compound  symmetry  method  remark  ΔHf [eV per atom]
MgHgI4  P-4m2  r2SCAN+D3(BJ)  doubtful: it includes the strain energy of another functional's geometry  -1.02
rhombohedral SrCoV₃O₈  R3̄m  PBE+U  -  -2.42
GaAl3As3Sb  R3m  PET-MAD-S 1.6+D3(BJ) (machine-learned potential)  -  -0.43
tetragonal CsSn₂PCl₆  P4/mmm  DFT (PBE)  -  -0.66
rhombohedral W₄AlNi  R3̄m  DFT (PBEsol)  -  0.82
tetragonal CsMn₂P₂  I4/mmm  DFT (PBE)  -  -0.51
monoclinic TiTaNbN₃  C2/c  rSCAN  doubtful: it includes the strain energy of another functional's geometry  -1.40
orthorhombic HfCr₃N₄  Cmmm  DFT (PBE)  doubtful: it includes the strain energy of another functional's geometry  -0.95
Y6ScAlN8  C2/m  DFT (r2SCAN)  doubtful: it includes the strain energy of another functional's geometry  -1.85
tetragonal LaIn₂SiGe  I4mm  SevenNet-0 (machine-learned potential)  -  -0.33
orthorhombic Ga₂AsCl  Pmn2₁  WC  doubtful: it includes the strain energy of another functional's geometry  -0.30
Ru6Ge2Si  P-6  DFT (PBEsol)  -  -0.08